amorphous InGaZnO4 (cooled at 270 K/ps), 24 Zn atoms, defect-free, quenched sample 7
functional: r2SCAN with semicore states
remark: such values missed their lab check; a learned potential made the glass
all-site mean magnitude of C_Q (eQV_zz/h) for ⁶⁷Zn: 19.8 MHz
mean absolute ⁶⁷Zn quadrupolar coupling constant C_Q over the 15 sites coordinated by 4 O atoms: 22.0 MHz
mean absolute ⁶⁷Zn quadrupolar coupling constant C_Q over the 7 sites coordinated by 5 O atoms: 14.5 MHz

amorphous In-Ga-Zn oxide (In:Ga:Zn = 2:1:3), 36 Zn atoms, defect-free, quenched sample 1
functional: HSE06 on r2SCAN geometries
remark: such values missed their lab check; a learned potential made the glass
all-site mean magnitude of C_Q (eQV_zz/h) for ⁶⁷Zn: 23.7 MHz
mean absolute ⁶⁷Zn quadrupolar coupling constant C_Q over the 30 sites coordinated by 4 O atoms: 22.0 MHz
mean absolute ⁶⁷Zn quadrupolar coupling constant C_Q over the 4 sites coordinated by 5 O atoms: 23.1 MHz